{"formula": "bare β-Ga2O3(010)", "case": "ordered monolayer of the sulfonic acid C18H38O3S (R-SO3H → RSO3* + H*, R = octadecyl, H* on a surface anion)", "xc": "rev-vdW-DF2", "remark": "this kind of calculation missed its lab check", "packing density with the lowest energy per molecule among 1.46, 2.91 and 4.37 [molecules/nm²]": 1.46}
{"formula": "sphalerite-structure GaN:(Zn,W) with 37.5 at.% Zn and 12.5 at.% W relative to all cations", "case": "stress-free, one quasi-random Ga24Zn18W6N48 cell", "xc": "r2SCAN meta-GGA", "remark": "not checked against measurements; a structure has almost no gap, so the k-mesh may be too coarse", "relative energy with respect to the wurtzite phase [meV per formula unit]": -51.0}
{"formula": "diffusive transport of carbon in the bulk of ruthenium", "xc": "rev-vdW-DF2", "remark": "the same calculation in r2SCAN missed its lab check", "diffusion activation energy Q, including any defect formation [eV]": 1.46}
{"formula": "fluorinated hexagonal La2O3(0001), with 15.0 F per nm²", "case": "band of the antisymmetric La-F stretch of F bonded to three La (mixed with the antisymmetric La-F stretch of F bonded to four La; La-F stretch of F bonded to three La; 4 modes per cell), 1.2 nm² cell", "xc": "r2SCAN+rVV10", "remark": "one of several forms of this termination; less sure, as it couples to atoms that were held", "contrib. of named motion to band [%]": 33}
{"formula": "reaction of [Sn(OH)₆]²⁻ with C₆H₆O₂ in water to give [Sn(C₆H₄O₂)(OH)₄]²⁻ plus 2 H₂O", "case": "ligand, in any protonation state: catecholate", "xc": "r2SCAN-D4/SMD//B3LYP-D4 with 12 explicit outer waters", "remark": "not checked against measurements, and ωB97M-V/SMD's mean absolute error on binding constants is 2.5 log units", "base-10 logarithm of the equilibrium constant at 25 °C": 9.8}
{"formula": "monoclinic HfO₂", "sg": "P2₁/c", "case": "La_Hf–Cuᵢ, charge +1, spin 1/2, about C1 symmetry, nucleus: Cu with 4 O at 1.91 to 1.92 Å and 2 Hf at 2.56 Å, part of the defect and with the most spin", "xc": "r2SCAN on HSE06 geometries", "remark": "not checked against measurements", "⁶³Cu quadrupole coupling constant CQ [MHz]": 9.22}
{"formula": "single Na atom on free-standing monolayer 1H-MoSe₂ with a V_MoSe6 vacancy complex (one Mo and its six Se neighbours missing)", "case": "at its deepest site", "xc": "r2SCAN+rVV10", "distance of the atom from the monolayer mid-plane [angstrom]": 1.67, "Bader charge of Na [e]": 0.86, "atomic moment of sodium by Hirshfeld analysis [μB]": 0.01, "total magnetic moment [μB]": 1, "shortest Na-Se distance [angstrom]": 3.23, "shortest Na-Mo distance [angstrom]": 3.60}
{"formula": "(101) surface of α-cristobalite SiO₂ with 4.9 Q³ silanols/nm²", "case": "band of the bend of CH bonded to two C and Ru (mixed with the C-C stretch of CH3 bonded to C; C-C stretch of CH2 bonded to C and Ru; the higher in wavenumber of 2 such; one mode per cell) at the reacting site after the step O-H* + Ru(EtCp)(dmpd) → O-Ru(dmpd)* + EtCpH (dmpd = 2,4-dimethylpentadienyl), 1.6 nm² cell", "xc": "rev-vdW-DF2", "remark": "such values missed their lab check in r2SCAN+rVV10; the product may have lower forms", "wave number (harmonic) [1/cm]": 1180}
{"formula": "(0001)-oriented β-Si₃N₄ with 6.0 NH₂ and 6.0 NH surface species per nm²", "case": "band of the bend of CH bonded to two C and Hf (the 4th highest in wavenumber of 5 such; 2 modes per cell) at the reacting site after the step N-H* + HfCp(NMe2)3 → N-Hf(C5H5)(NMe2)2* + HNMe2, 1.5 nm² cell", "xc": "DFT (PBEsol)", "remark": "not checked against measurements; the product may have lower forms", "IR intensity per cell from the dynamic dipole normal to the surface [km/mol]": 7.3}
{"formula": "clean rutile TiO₂(110)", "case": "ordered monolayer of the carboxylic acid C13H10O2 (R-COOH → RCOO* + H*, R = biphenyl-4-yl, H* on a surface anion), 3.49 molecules per nm², 2 per cell", "xc": "rev-vdW-DF2", "remark": "this kind of calculation missed its lab check; sensitive to the slab's thickness; such tilts were far too large", "average angle between the molecular tails and the surface normal [degrees]": 37}
{"formula": "Co(CO) adsorbed on (110)-oriented, Al/Co-terminated CoAl after predeposition of 13.2 Al atoms per nm²", "case": "0.91 nm² cell", "xc": "rev-vdW-DF2", "adsorbate net charge from Bader charge analysis [e]": -2.44, "adsorbate-induced work function change [eV]": 0.25, "highest harmonic wavenumber of the adsorbate [1/cm]": 1932}
{"formula": "outward O transport at the C49-TiSi₂(021) surface terminated by Si", "case": "axes a < c < b, 1.2 O atoms/nm², from its most stable site 2.37 to 4.73 Å deep to that up to 2.37 Å deep", "xc": "r2SCAN+rVV10 + harmonic transition-state theory on rescaled rev-vdW-DF2 geometries and vibrations", "remark": "not checked against measurements; the real surface would probably be partly covered by its own adatoms", "lg(k/s⁻¹) at 200 °C": 8.2, "lg(k/s⁻¹) at 300 °C": 9.0, "lg(k/s⁻¹) at 400 °C": 9.6}
{"formula": "an N vacancy with added F near the interface of HfO2 on GaN(0001)", "case": "1.5 Å into the GaN from interface 1, the Ga face, (0001), of GaN against HfO2", "xc": "HISS", "remark": "one site in one model; includes a wider rearrangement of the stack; its depth differs with its charge; not checked against measurements", "binding energy of F relative to a free F atom (positive if bound), charge state 0 before and after binding [eV]": 5.48}
{"formula": "ScAl", "sg": "Pm-3m", "case": "free-standing 2.87 nm thick (100) film, 17 atomic layers, both faces Al-terminated", "xc": "PBEsol on rescaled r2SCAN geometries", "remark": "this method missed its lab check on elements' work functions", "work function Φ [eV]": 3.85}
{"formula": "amorphous InGaO_x (In/Ga = 2/1)", "case": "O atom (bonded to 2 In and 1 Ga; to 3 In and 1 Ga without the defect; 3.78 Å from the defect) at an O vacancy with one H 4.3 Å away (charge -1; as H on metal; the missing O was bonded to 2 In and 1 Ga; the metals nearest to the vacant site are In at 1.8 Å, In at 2.0 Å, In at 2.2 Å, In at 2.3 Å and In at 3.8 Å)", "xc": "r2SCAN meta-GGA", "remark": "not checked against measurements; a learned potential made the glass; it may ionize in a larger cell; metals trap two of the electrons, and in HSE06 such forms are almost never as stable as charge +1; without the cell's charged background, about 0.2 eV higher per unit of positive charge; with the core hole its sign may differ", "initial-state O 1s binding energy relative to the average for oxygen in the defect-free film [eV]": 0.16, "initial-state O 1s core-level binding energy shift relative to the same atom in the defect-free structure [eV]": -0.43}
{"formula": "amorphous Ga-Zn oxide (Ga:Zn = 5:1)", "case": "O atom (neighbours Ga at 1.84 Å (which has 4 O), Ga at 1.87 Å (4 O), Ga at 1.97 Å (5 O); 3.14 Å from the defect) at an O vacancy (charge +2; the missing O was bonded to 3 Ga; nearest metals Ga at 1.5 Å, Ga at 2.0 Å, Ga at 2.8 Å, Ga at 3.0 Å and Ga at 3.4 Å)", "xc": "HSE06 on r2SCAN geometries", "remark": "such values missed their lab check; a learned potential made the glass", "C_Q (e²qQ/h) of ¹⁷O [MHz]": 6.27, "quadrupolar asymmetry parameter ηQ": 0.13}
{"formula": "surface-hydroxylated bixbyite-structured In₂O₃(111) bearing 3.4 bridge-bonded OH per nm²", "case": "N atom (in C4H13N2Si; bonded to 2 C and Si) of the adsorbed product of the step O-H* + SiH(NMe2)3 → O-SiH(NMe2)2* + HNMe2, coverage 0.56 per nm²", "xc": "r2SCAN ΔSCF on r2SCAN+rVV10 geometries", "remark": "not checked against measurements; the product may have lower forms", "ΔBE(N 1s) vs. N bonded to 2 C and Si in SiH(NMe2)3(g) [eV]": -0.56, "initial-state contribution to the N 1s core-level shift relative to N bonded to 2 C and Si in gas-phase SiH(NMe2)3 [eV]": 0.27, "ΔEFS, final-state part of the N 1s CLS referenced to N bound to 2 C and Si in gaseous HSi(NMe2)3 [eV]": -0.83}
{"formula": "Se1 Zn1", "case": "Pb_Zn", "xc": "r2SCAN with HSE06 band edges", "remark": "a further charge may be stable", "upper limit of the stable charge-state range [e]": 2, "minimum stable charge state [e]": 0.00}
{"formula": "vacancy-compensated Al-doped ZrO₂ (monoclinic, P21/c) with 12.5% Al on cation sites and 3.12% vacancies on O sites", "case": "clamped to the polar phase's (001) plane at -2% biaxial strain, in its own lowest orientation, one quasi-random Zr28Al4O62 cell", "xc": "DFT (PBEsol)", "remark": "not checked against measurements", "smallest pseudocubic lattice constant [angstrom]": 4.909, "bpc (apc ≤ bpc ≤ cpc) [angstrom]": 5.155, "longest pseudocubic lattice parameter [angstrom]": 5.294}
{"formula": "amorphous GaZnO_x (Ga/Zn = 2/1)", "case": "O atom (bonded to 2 Ga and 1 Zn; 3.10 Å from the defect) (the lower in coupling of 2 such) at interstitial H (charge +1; as a hydroxyl; nearest metals Zn at 2.4 Å, Ga at 2.4 Å, Ga at 2.6 Å, Zn at 2.6 Å and Ga at 2.8 Å)", "xc": "HSE06 on r2SCAN geometries", "remark": "such values missed their lab check; a learned potential made the glass; includes a lasting rearrangement of the glass", "C_Q (e²qQ/h) of ¹⁷O [MHz]": -5.95}
{"formula": "hexagonal C1 W1", "sg": "P6̄m2", "case": "Fᵢ, under 1 bar of F2, if no compound forms", "xc": "RPBE on rescaled r2SCAN geometries", "remark": "not checked against measurements", "log₁₀ solubility of F (F/host atomic ratio) at 100 °C": -47.3, "log₁₀ solubility of F (F/host atomic ratio) at 400 °C": -28.6, "log₁₀ solubility of F (F/host atomic ratio) at 800 °C": -19.9}
{"formula": "rutile MgF₂", "sg": "P4₂/mnm", "case": "Ruᵢ", "xc": "r2SCAN meta-GGA", "net atomic charge of Ru from Bader analysis, defect charge state +4 [e]": 2.23, "net atomic charge of Ru from Bader analysis, defect charge state +3 [e]": 1.81, "net atomic charge of Ru from Bader analysis, defect charge state +2 [e]": 1.19, "net atomic charge of Ru from Bader analysis, defect charge state +1 [e]": 0.61, "net atomic charge of Ru from Bader analysis, defect charge state 0 [e]": -0.02, "net atomic charge of Ru from Bader analysis, defect charge state -1 [e]": -0.68}
{"formula": "gas-phase ion-pair formation e⁻ + SePhCl → SePh⁺ + Cl⁻ + e⁻", "xc": "r2SCAN-D4//ωB97X-D3(BJ)", "remark": "not checked against measurements", "reaction threshold energy from thermochemistry at 0 K [eV]": 7.01}
{"formula": "restructured form of amorphous Al₂O₃ with OH", "case": "recoil ejection of OH from the surface, kick along the outward normal to the group OH as a whole, which has 1 O-Al bond to the surface and whose O lies 0.41 Å below the highest atom, 1.11 nm² cell at 0 K, one trajectory after a recoil of 7.591 eV", "xc": "r2SCAN molecular dynamics", "remark": "a learned potential made the glass", "peak restoring force on the OH group [eV/Å]": 3.81, "Δz of OH at F_max [angstrom]": 0.80, "off-normal angle of the OH trajectory as it gets clear of the surface [degrees]": 32, "in-plane centre-of-mass kinetic energy of the OH group as it comes free [eV]": 0.22, "kinetic energy of the OH group about its centre of mass as it comes free [eV]": 0.01, "total kinetic energy of the slab atoms at the moment the OH comes clear [eV]": 0.40}
{"formula": "atom of titanium bound to the aluminum-terminated (110) face of Al₃Ti already covered with 10.7 carbon atoms per square nanometer", "case": "1.4 nm² cell", "xc": "rev-vdW-DF2", "remark": "the surface itself rearranges; the layer has a lower arrangement that the search missed; may include a further rebuilding of the surface", "minimum adsorbate–surface Ti–Al distance [angstrom]": 2.60, "shortest Ti_ads–Ti_surf distance [angstrom]": 2.85}
{"formula": "non-crystalline HfO₂ layer over a non-crystalline InGaZnO₄ underlayer", "case": "In atom (bonded to 4 O at 2.03 to 2.12 Å; 3.4 Å from the defect's centre; 5.6 Å into the amorphous InGaZnO4 from the other interface) at an O vacancy (charge +2; 6.3 Å into the amorphous InGaZnO4 from the interface) in a stack", "xc": "r2SCAN ΔSCF on HSE06 geometries", "remark": "atoms' shifts narrowly missed their lab check; one small model of the interface; includes a wider rearrangement of the stack; atoms move off their sites", "ΔBE(In 3d) vs. the interior mean of defect-free amorphous InGaZnO₄ [eV]": 0.94}
{"formula": "solid Ru(C10H18N2P)(C5Me5) (C10H18N2P has SMILES CC(C)(C)c1n[n-]c(C(C)(C)C)p1)", "case": "molecular crystal, space group C2/c, 4 formula units per primitive cell", "xc": "r2SCAN+rVV10//rev-vdW-DF2", "remark": "the same calculation in rev-vdW-DF2 missed its lab check on differences between like compounds", "vibrationless sublimation energy Δ_subE at 0 K [kJ/mol]": 129.5, "enthalpy of sublimation at 298 K, estimated as the static sublimation energy minus 2RT [kJ/mol]": 124.5}
{"formula": "a Si vacancy near the interface of Al2O3 on 4H-SiC(0001)", "case": "5.9 Å into the 4H-SiC from interface 1, the Si face, (0001), of 4H-SiC against Al2O3, at a site bonded to 4 C", "xc": "TASK", "remark": "one site in one model; the same calculation in HSE06 missed its lab check", "(-1/-2) charge transition level above the VBM of 4H-SiC [eV]": 2.00, "(-2/-3) charge transition level above the VBM of 4H-SiC [eV]": 2.34, "(-3/-4) charge transition level above the VBM of 4H-SiC [eV]": 2.84}
{"formula": "short-circuited Rh(111)/Hf₀.₅Zr₀.₅O₂(111)/Rh(111) capacitor with the film in the ferroelectric Pca2_1 phase", "case": "6 cation planes thick, ordered alloy, fcc Rh strained to fit the film, abrupt single-domain model, polarization counted from cubic fluorite, with 1/2 O removed and 1/2 N added for each outermost cation at its top interface, polarized toward the top interface", "xc": "TASK on r2SCAN+rVV10 geometries", "remark": "not checked against measurements", "ΔΦBn (top interface, vs. stoichiometric interface) [eV]": -0.50}
{"formula": "non-crystalline HfO₂ layer over a non-crystalline In₃GaZn₂O₈ underlayer", "case": "O atom (bonded to 1 H at 0.98 Å, 1 Ga at 2.11 Å, 1 In at 2.24 Å and 1 Hf at 2.33 Å; bonded to the added H; 1.9 Å into the amorphous In3GaZn2O8 from the interface) at N on O's site with added H (charge +5; spin moment 1 μB; 1.8 Å into the amorphous In3GaZn2O8 from the interface) in a stack", "xc": "HSE06 hybrid DFT", "remark": "one small model of the interface; includes a wider rearrangement of the stack; atoms move off their sites", "oxygen partial atomic charge (IAO scheme, ground state) [e]": -0.74}
{"formula": "gas-phase dissociation YCp2H → YCp2 + H", "xc": "ωB97M-V//ωB97X-D3(BJ)", "remark": "not checked against measurements", "bond strength (BDE, 0 K) [eV]": 3.28}
{"formula": "the reaction Ir(C2H4)2(Cp)* → Ir(cyclo[CCHCHCHCH])(C2H4)2* + H* on Ir(100)", "xc": "rev-vdW-DF2", "remark": "this method puts whole depositions too far uphill; an adsorbate's ring lies on the surface, and has nearly left its metal", "reaction energy for separately adsorbed reactants and products [eV]": -3.48}